DFT results

Compound & Space group & Case & Theory & Remark & Result \\
\hline
clean (110) facet of Mo & - & full inhibitor layer of FC6H4NH2 (bound by FC6H4NH2 → C6H5NF* + ½ H2), surface cell area 1.54 nm², 2.6 molecules nm⁻² & r²SCAN+rVV10 & the full layer is bonded otherwise than a lone molecule & work function 3.69 eV \\
Ru & P6$_{3}$/mmc & freestanding 0.27 nm thick membrane with (11$\bar{2}$0) surface orientation, made, 2-layer slab & r²SCAN & this method missed its lab check on elements' work functions; magnetic here, unlike the bulk, perhaps spuriously & work function 4.46 eV \\
an adlayer of CHC on Ir(211) & - & 1.09 nm² cell & rev-vdW-DF2 & - & work function (0.9 per nm²) 5.34 eV; mean Bader charge per adsorbate (0.9 per nm²) -0.51 e; work function (2.7 per nm²) 4.96 eV; mean Bader charge per adsorbate (2.7 per nm²) -0.51 e; work function (3.7 per nm²) 4.77 eV; mean Bader charge per adsorbate (3.7 per nm²) -0.51 e \\
H-adsorbed Al(100) (θ = 9.4 H/nm², initially adsorbate-free surface) & - & 1.27 nm² surface cell & r²SCAN+rVV10 & this method missed its lab check on level shifts & work function 4.29 eV; change in work function from the unmodified surface -0.13 eV \\
CoSi$_{2}$ & Fm$\bar{3}$m & free-standing [110] NW (diameter 0.46 nm), 5-atom Co$_{2}$Si$_{3}$ repeat unit & RPBE on rescaled r²SCAN geometries & this method missed its lab check on elements' work functions & work function 4.36 eV \\
adlayer of tmeda on Si-terminated NiSi2(111) & - & 1.54 nm² cell, tmeda: tetramethylethylenediamine & rev-vdW-DF2 & - & work function (0.7 per nm²) 3.23 eV; mean Bader charge per adsorbate (0.7 per nm²) 0.03 e; work function (1.3 per nm²) 2.41 eV; mean Bader charge per adsorbate (1.3 per nm²) -0.01 e; work function (2.6 per nm²) 2.15 eV; mean Bader charge per adsorbate (2.6 per nm²) -0.06 e \\
pseudomorphic Ag film on Ti(0001) & - & 2 atomic layers & r²SCAN+rVV10 & the slab's magnetism may be an artefact & work function 4.28 eV; shortest distance from the first layer to substrate Ti 2.87 Å; magnitude of the top layer's Hirshfeld spin moment per atom 0.00 μB; top layer's d-band centre relative to the Fermi level -4.34 eV \\
bare Pt(111) & - & full inhibitor layer of trimethoxy(propyl)silane (bound by Si(nPr)(OMe)3 → SiC6H15O3* + ½ H2), 1.67 nm² cell, 1.8 molecules per nm² & r²SCAN+rVV10 & - & work function 3.71 eV \\
pseudomorphic Ru film on Ti(0001) & - & 2 atomic layers & r²SCAN+rVV10 & the slab's magnetism may be an artefact & work function 4.88 eV; shortest distance from the first layer to substrate Ti 2.50 Å; magnitude of the top layer's Hirshfeld spin moment per atom 0.00 μB; top layer's d-band centre relative to the Fermi level -1.25 eV \\
In adatom (single atom) on defect-free freestanding graphene & - & adsorption configuration, supercell of 72 atoms excluding the adatom & r²SCAN+rVV10 & - & work function (on the atom's side) 3.06 eV \\
WSi2 & I4/mmm & free-standing 1.17 nm thick (001) film, 9 atomic layers, both faces Si-terminated and cut 1.29 Å above the next W layer & PBEsol on rescaled r²SCAN geometries & this method missed its lab check on elements' work functions & work function 4.50 eV \\
N(CH$_{3}$)$_{2}$ adlayer on the Si-terminated Mo$_{5}$Si$_{3}$ (110) facet & - & surface cell area 1.01 nm² & rev-vdW-DF2 & a forced packing, past saturation & work function (7.0 per nm²) 3.21 eV; mean Bader charge per adsorbate (7.0 per nm²) -0.62 e \\
CH$_{3}$ adsorbate layer on the Si termination of C49-TiSi$_{2}$(021) (axis convention a < c < b) & - & surface cell area 1.36 nm² & rev-vdW-DF2 & - & work function (7.4 per nm²) 3.76 eV; mean Bader charge per adsorbate (7.4 per nm²) -0.67 e; work function (8.8 per nm²) 3.67 eV; mean Bader charge per adsorbate (8.8 per nm²) -0.67 e \\
pseudomorphic Ru film on Ir(111) & - & 3 atomic layers & r²SCAN+rVV10 & - & work function 5.08 eV; shortest distance from the first layer to substrate Ir 2.68 Å; Bader charge per atom of the first layer 0.11 e; magnitude of the top layer's Hirshfeld spin moment per atom 0.00 μB; top layer's d-band centre relative to the Fermi level -1.57 eV \\
C$_{2}$H$_{5}$ adsorbed on Rh(111) & - & surface cell area 1.01 nm² & rev-vdW-DF2 & - & work function (7.0 per nm²) 4.04 eV; mean Bader charge per adsorbate (7.0 per nm²) -0.15 e; work function (7.9 per nm²) 3.95 eV; mean Bader charge per adsorbate (7.9 per nm²) -0.15 e; work function (8.9 per nm²) 3.87 eV; mean Bader charge per adsorbate (8.9 per nm²) -0.16 e \\
single Y adatom on suspended graphene with a six-atom vacancy formed by removing one hexagonal ring & - & adsorption configuration, supercell of 66 atoms excluding the adatom & r²SCAN+rVV10 & - & work function (on the atom's side) 4.78 eV \\